DFT results

porous OSG low-k dielectric (SiCOH) with Si:CH3 = 3:2 (represented by Si27C18O45H54), reaction Si-O + HF → Si-F + H-O of one molecule with one Si-O bond, at one 1.63 Å bond picked for a low product, with the attacked Si bonded to 3 O and 1 C, and the leaving O to 2 Si at an angle of 138° to the bond / transition-state theory on r2SCAN+rVV10 (remark: not checked against measurements; the glass is a bond-switching model; the highest of 2 saddles; no tunnelling or back reaction) / log10 of the attempt frequency in s⁻¹ at 25 °C, including the zero-point energy factor 12.9 / log10 of the reaction rate constant k in s⁻¹ at 400 °C, starting from the molecular precursor state beside the bond 3.2 / base-10 logarithm of the per-bond reaction rate in s⁻¹ under equilibrium with the gas phase (p = 1 bar, T = 400 °C) -0.8 / log10 of the attempt frequency in s⁻¹ at 400 °C, including the zero-point energy factor 12.2 / log10 of the reaction rate constant k in s⁻¹ at 900 °C, starting from the molecular precursor state beside the bond 6.8 / base-10 logarithm of the per-bond reaction rate in s⁻¹ under equilibrium with the gas phase (p = 1 bar, T = 900 °C) 1.9
low-density amorphous SiO2, reaction Si-O + HF → Si-F + H-O of one molecule with one Si-O bond, at one 1.61 Å bond picked as typical, with the attacked Si bonded to 4 O, and the leaving O to 2 Si at an angle of 146° to the bond / transition-state theory on r2SCAN+rVV10 (remark: not checked against measurements; the glass is a bond-switching model; the attacked bond doesn't fully break; no tunnelling or back reaction) / log10 of the attempt frequency in s⁻¹ at 900 °C, including the zero-point energy factor 11.7
fluorinated silica glass (SiOF) at 7 at.% F (simulated as Si36F8O68), reaction Si-F + HF → Si-F + HF of one molecule with one Si-F bond, at one 1.58 Å bond picked for a low transition state, with the attacked Si bonded to F at 1.58, O at 1.60, O at 1.61 and O at 1.61 Å, and the leaving F to Si at 1.58 Å, the 1st of 2 such / transition-state theory on r2SCAN+rVV10 (remark: not checked against measurements; the glass is a bond-switching model; no tunnelling or back reaction) / log10 of the attempt frequency in s⁻¹ at 25 °C, including the zero-point energy factor 13.4 / log10 of the reaction rate constant k in s⁻¹ at 400 °C, starting from the molecular precursor state beside the bond 1.9 / base-10 logarithm of the per-bond reaction rate in s⁻¹ under equilibrium with the gas phase (p = 1 bar, T = 400 °C) -1.6 / log10 of the attempt frequency in s⁻¹ at 400 °C, including the zero-point energy factor 12.6 / log10 of the reaction rate constant k in s⁻¹ at 900 °C, starting from the molecular precursor state beside the bond 6.2 / base-10 logarithm of the per-bond reaction rate in s⁻¹ under equilibrium with the gas phase (p = 1 bar, T = 900 °C) 1.5
amorphous SiCN:H dielectric whose H atomic fraction is 39% (represented by Si36N22C28H54), reaction Si-H + HF → Si-F + H2 of one molecule with one Si-H bond, at one 1.47 Å bond picked as typical, with the attacked Si bonded to 1 H and 3 N, and the leaving H to 1 Si / transition-state theory on r2SCAN+rVV10 (remark: not checked against measurements; the glass is a bond-switching model; no tunnelling or back reaction) / log10 of the attempt frequency in s⁻¹ at 25 °C, including the zero-point energy factor 13.8 / log10 of the reaction rate constant k in s⁻¹ at 400 °C, starting from the molecular precursor state beside the bond 1.1 / base-10 logarithm of the per-bond reaction rate in s⁻¹ under equilibrium with the gas phase (p = 1 bar, T = 400 °C) -2.5 / log10 of the attempt frequency in s⁻¹ at 400 °C, including the zero-point energy factor 13.1 / log10 of the reaction rate constant k in s⁻¹ at 900 °C, starting from the molecular precursor state beside the bond 6.0 / base-10 logarithm of the per-bond reaction rate in s⁻¹ under equilibrium with the gas phase (p = 1 bar, T = 900 °C) 1.1
B- and P-doped silica glass with B:P:Si = 3:2:14 (simulated as Si28B6P4O75), reaction P-O + NH3 → P-NH2 + H-O of one molecule with one P-O bond, at one 1.58 Å bond picked for a low transition state and for a low product, with the attacked P bonded to 4 O, and the leaving O to 1 P and 1 Si at an angle of 122° to the bond / transition-state theory on r2SCAN+rVV10 (remark: not checked against measurements; the glass is a bond-switching model; other bonds change too; includes the molecule's move from another atom, where it may react more easily; no tunnelling or back reaction) / log10 of the attempt frequency in s⁻¹ at 25 °C, including the zero-point energy factor 14.1 / log10 of the reaction rate constant k in s⁻¹ at 400 °C, starting from the molecular precursor state beside the bond -1.1 / log10 of the attempt frequency in s⁻¹ at 400 °C, including the zero-point energy factor 13.5 / log10 of the reaction rate constant k in s⁻¹ at 900 °C, starting from the molecular precursor state beside the bond 4.9 / log10 of the attempt frequency in s⁻¹ at 900 °C, including the zero-point energy factor 13.3